5-layer stack of BN in Ab Bc Ca Bc Ca stacking, sites lettered from the bottom, anions in capitals / HSE06 on r²SCAN+rVV10 geometries (remark: not checked against measurements) / valence band maximum relative to the vacuum above (at K): -6.396 eV / share of the valence band maximum on layer 1 from the bottom: 100 % / share of the valence band maximum on layer 2 from the bottom: 0.00 % / share of the valence band maximum on layer 3 from the bottom: 0.00 % / share of the valence band maximum on layer 4 from the bottom: 0.00 % / share of the valence band maximum on layer 5 from the bottom: 0.00 %
amorphous SiO₂ with 4.1 OH/nm², tricarbonyl(cycloheptatriene)molybdenum adsorbed, 1.45 nm² cell, gas at 10 Pa / transition-state theory on rev-vdW-DF2//r²SCAN+rVV10 (remark: not checked against measurements; one patch of a glass that a learned potential made; the slab has a lower form) / log10 of the equilibrium fractional coverage by the intact molecule, ignoring reactions (250 °C): -6.1
InGaZnO₄ in a low-density amorphous state at 5.24 g/cm³, In atom (bonded to 5 O at 2.10 to 2.19 Å), defect-free, quenched sample 8 / LAK on r²SCAN geometries (remark: such values missed their lab check, which had only other elements; a learned potential made the glass) / quadrupole coupling C_Q of ¹¹⁵In: 332 MHz
heterobilayer with MoS₂ on top of polar CuInP₂S₆, 2×2 on 1×1 cells, the polar layer strained to fit, the polar layer's dipole towards MoS2, which lies on its side with the Cu / r²SCAN+rVV10 (remark: not checked against measurements) / valence band maximum relative to the vacuum above (at 0.06 of the way from Γ to K in the supercell's folded zone): -6.117 eV / share of the valence band maximum on layer 1 from the bottom: 6 % / share of the valence band maximum on layer 2 from the bottom: 94 % / conduction band minimum relative to the vacuum above (at Γ in the supercell's folded zone): -4.546 eV / share of the conduction band minimum on layer 1 from the bottom: 96 % / share of the conduction band minimum on layer 2 from the bottom: 4 %
Al3Sc in Pm-3m, free-standing 4.95 nm thick (111) film, 21 atomic layers / PBEsol on rescaled r²SCAN geometries (remark: this method missed its lab check on elements' work functions) / work function: 4.37 eV
AlCl₃* → AlCl₂* + Cl* on Al-terminated θ-CuAl₂(001) with 21.9 Cu/nm² preadsorbed, 1.46 nm² cell / rev-vdW-DF2 (remark: this method missed its lab check on clean surfaces' barriers; the surface itself rearranges; the layer rearranges into a lower form than its reference; an adsorbed state may be short-lived; the layer has a lower arrangement that the search missed; the barrier may be too high, as the path starts above the reactants' lowest state; the saddle has no imaginary mode on a rigid slab; counts from the reactant's rearranged layer; the top may be too high, as its layer is in a higher form than the reactant's; the layer is metastable; the saddle is mainly another motion than the bond's breaking) / activation barrier from the adsorbed reactant: 0.79 eV
amorphous Al2O3 with 7.2 OH per nm², reaction O-H* + MoCl5 → O-MoCl4* + HCl at a full inhibitor layer of acetic acid (bound by AcOH + OH* → C2H3O2* + H2O; 5.4 per nm²), less one molecule per cell,, 1.11 nm² cell, gas at 10 Pa / transition-state theory on rev-vdW-DF2//r²SCAN+rVV10 (remark: not checked against measurements; a surface atom is drawn up, over an unknown barrier; from a constrained structure, not a true saddle; one patch of a glass that a learned potential made; the reference layer relaxed to a lower form; the slab has a lower form; the top may be a constrained point on the way into the layer; with estimated vibrations) / log10 of the net rate per site in s⁻¹, ignoring competing reactions (250 °C): -17.1 / log10 of the net rate per site in s⁻¹, ignoring competing reactions (400 °C): -13.9 / log10 of the net rate per site in s⁻¹, ignoring competing reactions (550 °C): -11.8
elementary step CHCCHCHCHC* + * → CCHCHCHC* + CH* on Cu(111) / harmonic transition-state theory on rev-vdW-DF2 (remark: this method missed its lab check on barriers) / log10 of the forward rate constant in s⁻¹ (200 °C): -5.5 / log10 of the forward rate constant in s⁻¹ (300 °C): -2.3 / log10 of the forward rate constant in s⁻¹ (400 °C): 0.0 / log10 of the backward rate constant in s⁻¹ (300 °C, per site at unit coverages): 8.4
short-circuited IrO₂(100)/Pca2_1-Hf₀.₅Zr₀.₅O₂(001)/IrO₂(100) heterostructure with each electrode terminated by its O plane, 8 cation planes thick, ordered alloy, rutile IrO2 strained to fit the film, abrupt single-domain model, polarization counted from cubic fluorite, polarized from bottom to top, with one O vacancy in the outermost layer at the bottom interface, one per 79 Å², neutral cell / r²SCAN+rVV10 (remark: not checked against measurements; includes a change in the film far from the defect; the film became distorted at an interface) / vacancy formation energy (relative to O2 at 0 K, uncorrected): 2.28 eV
tetragonal strontium titanate, Cu at the Ti position (CuTi), charge -2, spin 1/2, about C1 symmetry, nucleus: O with 1 Ti at 1.80 Å, 1 Cu at 2.07 Å and 4 Sr at 2.60 to 2.87 Å, 2.07 Å from the atom with the most spin / HSE06 (remark: some of the distortion may be the host's own) / principal ¹⁷O hyperfine value (smallest in size): -16.8 MHz / principal ¹⁷O hyperfine value (middle in size): -16.9 MHz / principal ¹⁷O hyperfine value (largest in size): -31.3 MHz / core-polarization part of the isotropic ¹⁷O hyperfine coupling: 3.34 MHz
aluminum impurity at the CSL Σ5 (310)[001] symmetric tilt boundary in fcc iridium, one solute atom per 0.94 nm² / r2SCAN (remark: not checked against measurements) / free-surface segregation energy from a substitutional site in bulk Ir (negative if bound) (solute left where the cleavage finds it): -0.03 eV
vacant O site with 2 neighboring Hf exchanged for 2 Al near the boundary between an amorphous HfO₂ film and the underlying amorphous In₂O₃, 0.0 Å into the amorphous HfO2 from interface 1 / HISS (remark: one site in one model; a lower structure may be missing; a hybrid's energy for a metal is a doubtful reference; not checked against measurements) / passivation reaction energy (negative if exothermic) exchanging atoms with fcc Al and hcp Hf (Fermi level at mid-gap of amorphous In2O3): 6.52 eV
SiCl₃(ads) → SiCl₂(ads) + Cl(ads) on Si-terminated tetragonal MoSi₂(112) / harmonic transition-state theory on rev-vdW-DF2 (remark: this method missed its lab check on barriers) / log10 of the forward rate constant in s⁻¹ (200 °C): 10.1 / log10 of the forward rate constant in s⁻¹ (300 °C): 10.5 / log10 of the forward rate constant in s⁻¹ (400 °C): 10.8 / log10 of the backward rate constant in s⁻¹ (300 °C, per site at unit coverages): 7.6
amorphous oxide with a metal composition of In:Ga:Zn = 1:3:6, O vacancy holding one H (charge 0; as H on metal; the missing O was bonded to 1 Ga and 3 Zn; nearest metals Ga at 1.8 Å, Zn at 1.9 Å, Zn at 2.4 Å, Zn at 2.7 Å and Ga at 2.9 Å) / HSE06 (remark: not checked against measurements; a learned potential made the glass; it may ionize in a larger cell) / energy relative to the mean of the two neighbouring charge states (positive if this form is never stable): 1.19 eV
orthorhombic YRhB₄ in Pbam, no. 55, r2SCAN structure, axes c < a < b / r2SCAN / ballistic conductance per area (across the (001) plane): 0.233 ×10¹⁵ S/m² / ballistic conductance per area (across the (100) plane): 0.304 ×10¹⁵ S/m² / ballistic conductance per area (across the (010) plane): 0.329 ×10¹⁵ S/m² / ballistic conductance per area (across the (110) plane): 0.317 ×10¹⁵ S/m² / ballistic conductance per area (across the (101) plane): 0.255 ×10¹⁵ S/m² / ballistic conductance per area (across the (011) plane): 0.246 ×10¹⁵ S/m²
one Pb atom on a substrate-free 1H-NbS₂ single layer with an isolated S vacancy in the upper atomic plane of S / RPBE on rev-vdW-DF2 geometries (remark: not checked against measurements) / barrier to pass through the sheet from where it lands (from above): 5.10 eV / barrier to pass through the sheet from where it lands (from below): 5.10 eV
interstitial H atom near the interface of a HfO₂ layer on Si(001), 0.3 Å into the Si from interface 1, the upper (001) face of Si against HfO2, bonded to 1 O at charge +1, bonded to 2 Hf at charge -1 / HISS (remark: one site in one model; one charge is only metastable; a lower state of another sort isn't counted; its depth differs with its charge; the same calculation in HSE06 missed its lab check) / transition level above valence band of Si (+1/0): 3.47 eV / transition level above valence band of Si (0/-1): -0.13 eV
strontium–rhenium neutral-atom pair in isolation, lowest electronic state found, the interaction energy over the bare nuclei's repulsion / scalar-relativistic r²SCAN (remark: not checked against measurements) / screening function (0.8 Å apart): 0.0116 / screening function (0.9 Å apart): 0.00803 / screening function (1 Å apart): 0.00555
zinc blende boron phosphide in F-43m, no. 216, Cl at the P position (ClP), charge +2 / HSE06 (partly with r²SCAN force constants) + T-matrix (remark: not checked against measurements; from a small supercell, whose images affect the defect strongly) / resonant phonon-scattering frequency: 4.2 THz
N on O's site in amorphous In-Ga-Zn oxide (In:Ga:Zn = 2:1:2), at an O site originally bonded to Ga at 1.90 Å, Zn at 2.05 Å, Zn at 2.05 Å, Zn at 2.05 Å / HSE06 (relaxed in HSE06) (remark: a learned potential made the glass; not checked against measurements, and a related check on crystals missed; the RPA puts such levels lower in energy; one site in one model) / transition level below conduction band (+1/-1): 0.12 eV
adsorbate-free Si(100) with buckled Si-Si dimers in a p(2×2) arrangement, C atom (bonded to 3 H and N; one of 2 alike) of intact adsorbed SiMe3(NMe2), coverage 0.85 per nm² / r²SCAN ΔSCF on r²SCAN+rVV10 geometries (remark: its lab check passed, but had no case like this) / core-level C 1s binding energy (from the vacuum level of the adsorbate-free surface, calibrated to one measured line): 291.13 eV
gaseous NiCl2(NMe3)⁻, doublet, anion of: dichloro(trimethylamine)nickel / ωB97X-D3(BJ) / Hirshfeld charge on the Ni atom: -0.06 e / least positive Hirshfeld charge on one Cl atom: -0.49 e / most positive Hirshfeld charge on one Cl atom: -0.48 e / Hirshfeld charge on the trimethylamine ligand: 0.02 e / Hirshfeld spin population on the Ni atom: 0.94 / Hirshfeld spin population on each Cl atom: 0.02
(La, F) co-doped rutile TiO₂ with 1 La replacing Ti and 1 F replacing O in 8 formula units, lowest arrangement found, stress-free, space group P1, the ideal rutile cell's axes a ≤ b / PBEsol (remark: not checked against measurements; the rutile cell is partly reconstructed) / lattice constant a: 4.961 Å / lattice constant b: 4.990 Å / lattice constant c: 2.960 Å / volume per formula unit: 36.08 Å³ / largest deviation of a cell angle from 90°: 10.0 degrees
coincidence interface of Al3Sc(111) with Ta-terminated WC-type TaN(0001), matched at 1:4 surface cells, rotated by 0°, TaN strained by -1.6% and -1.6% / r²SCAN+rVV10 (remark: not checked against measurements; an idealized interface) / work of cleaving inside the Al3Sc, leaving its interfacial layer attached: 3.08 J/m²
Cu replacing Co at the coincidence heterointerface of CoSi(001) in the B20 structure and the Ti-terminated (111) face of TiN, one solute atom per 1.15 nm², matched at 6:15 surface cells, rotated by 0°, TiN strained by 1.5% and -2.4% / PBEsol (remark: the same calculation in r2SCAN missed its lab check; an idealized interface, with no sites tried inside the TiN; the interface was relaxed in a higher electronic state; the conductor would break within itself first) / Rice-Wang change in the work of separation per solute atom (negative if embrittling) (solute on the TiN fracture surface): 1.12 eV
germanium, N–vacancy pair (VGe–NGe), net spin 1 μB at charge 0 and 0 μB at charge -1 / HSE06 (remark: the spin is unsure; depends on the cell's size) / mass-weighted displacement ΔQ between the charge states (0/-1): 3.08 amu^½ Å / largest displacement of an atom between the charge states (0/-1): 0.24 Å
cubic YPb₃ in Pm-3m, no. 221, r2SCAN structure / LAK / product ρλ of resistivity and mean free path (constant mean free path): 10.1 ×10⁻¹⁶ Ω m²
AlN (amorphous), reaction Al-N + HCl → Al-Cl + H-N of one molecule with one Al-N bond, at one 1.85 Å bond picked for a low transition state, with the attacked Al bonded to 4 N, and the leaving N to 4 Al at angles of 88°, 92° and 113° to the bond, in the product / r²SCAN+rVV10 (remark: a learned potential made the glass; other bonds change too; the molecule falls apart with no barrier; the attacked bond doesn't fully break) / Bader charge of the attacked Al: 2.42 e / Bader charge of the leaving N: -2.13 e / Bader charge of the molecule's Cl: -0.94 e / Bader charge of the transferred H: 0.42 e
the gas-phase dissociative electron attachment e⁻ + SiMe(OMe) → Si(OMe)⁻ + CH3 / CCSD(T)//ωB97X-D3(BJ) (remark: not checked against measurements) / thermochemical threshold energy at 0 K: 2.68 eV
gas-phase dissociation Ge(SiMe3)Cl3 → GeCl3 + SiMe3 / PBE0-D3(BJ)//ωB97X-D3(BJ) (remark: not checked against measurements) / bond dissociation energy at 0 K: 3.32 eV
gaseous SiF4(py), name: tetrafluoro(pyridine)silicon / ωB97M-V//ωB97X-D3(BJ) / change in the cation's energy on relaxing from the neutral's geometry (the cation is in loosely held pieces): -1.12 eV / change in the anion's energy on relaxing from the neutral's geometry: -0.61 eV
amorphous In-Ga oxide (In:Ga = 1:1), O atom (bonded to 3 Ga; 3.11 Å from the defect) at an O vacancy holding two H (charge +2; as one H on metal and a hydroxyl; the missing O was bonded to 1 In and 2 Ga; nearest metals In at 2.0 Å, Ga at 2.2 Å, Ga at 2.2 Å, Ga at 3.2 Å and In at 3.3 Å) / r2SCAN (remark: such values missed their lab check; a learned potential made the glass; the structure isn't a minimum in HSE06) / quadrupole coupling C_Q of ¹⁷O: 4.19 MHz / field-gradient asymmetry η: 0.56